Crystal & Space group & Case & Method & Remark & Result \\
\hline
Mn-Fe-Pd-Ni compound MnFe$_2$Pd$_4$Ni$_5$ & P4/mmm, tetragonal & point defect Zn$_\text{Mn}$, 1 in 4 & PBEsol & - & a 3.688 Å; length of lattice vector c 10.80 Å; average of the 12 shortest interatomic distances from the doping site 2.535 Å; ΔV$_{atom}$/V$_{atom}$ -0.088 % \\
ordered Ti$_2$Mo$_{0.5}$W$_{0.5}$Cr$_3$ & I4/mmm, tetragonal & - & BEEF-vdW & - & electronic density of states near the Fermi level (within about 0.4 eV) 1.397 states/eV per atom; energy of mixing ΔE$_{mix}$ (reference states: Ti$_2$WCr$_3$ and Ti$_2$MoCr$_3$, both in space group P4/mmm) 4.973 meV per atom \\
Ru-Ni-Al compound RuNi$_4$Al$_5$ & P4/mmm, tetragonal & (101) slab, 11.4 Å film & PBEsol & - & γ$_{surf}$ 2.61 J/m² \\
In$_2$AuCoSb$_2$ (indium gold cobalt antimonide) & R$\bar{3}$m, rhombohedral & - & PET-OMat-S (machine-learned potential) & - & C$_{44}$ 20.51 GPa; polycrystalline Poisson's ratio ν (Hill average) 0.376; polycrystalline P-wave velocity 3.517 km s⁻¹; isotropic aggregate V$_S$ 1.568 km s⁻¹; Debye temperature from elastic constants 185.4 K \\
La2InGa & Fm-3m & - & HSE06 & doubtful: it includes the strain energy of another functional's geometry & formation enthalpy -0.61 eV atom⁻¹ \\
Y$_4$GeBi$_2$Te & P2/m, monoclinic & point defect I$_\text{Te}$, 1 in 4 & optB88-vdW & doubtful: it includes the strain energy of another functional's geometry & ΔE$_{sub}$ 0.66 eV \\
Mo-Ru-Al compound Mo$_2$RuAl$_5$ & P4/mmm, tetragonal & point defect Pd$_\text{Ru}$, 1 in 4 & optB88-vdW & doubtful: it includes the strain energy of another functional's geometry & ΔE$_{sub}$ -0.84 eV \\
V-W-Ru compound V$_5$WRu$_4$ & P4/mmm, tetragonal & (110) slab, 4.2 Å film & PBEsol & - & work function φ 4.68 eV \\